DFT results

According to AM05, a neutral Rh-on-Ge antisite defect (RhGe) in Rh5Ba2Ge4 (space group Fmmm) (33 atoms per supercell, pure elements as reference) (remark: doubtful: it includes the strain energy of another functional's geometry) has an E_form of 2.22 eV.